First-principles data

[DFT-PBEsol] Ba2HgO2Br2 in C2/m: mean atomic volume = 26 Å3/atom
[EAM (force field)] Au₈Al intermetallic in I4/mmm, #139: mean atomic volume = 17 Å3/atom
[hybrid DFT (HSE06)] rubidium zinc antimonide RbZnSb in P6̄m2, #187: calculated minimum vertical band gap = 1.123 eV
[MACE-MPA-0 (machine-learned potential)] tin cobalt germanide SnCo₃Ge₂ in P6/mmm, #191: mean atomic volume = 15 Å3/atom
[MACE-MPA-0+D3(BJ) (machine-learned potential)] yttrium gallium selenide YGaSe₃ in R3m, #160: shear modulus (VRH average) = 21.04 GPa, E_VRH = 52.43 GPa, C11 = 70.99 GPa, C12 = 21.73 GPa, C13 = 15.91 GPa, C33 = 62.05 GPa
[AM05] Sc₂RhZn intermetallic in P4/mmm, #123: mean atomic volume = 17 Å3/atom
[rSCAN] barium platinum arsenide BaPtAs in P6̄m2, #187: mean atomic volume = 26 Å3/atom
[hybrid DFT (HSE06)] Mo₃S₂Se₂Te₂ in P3m1, #156: density of states within about 0.2 eV of the Fermi energy = 0.259 states/eV per atom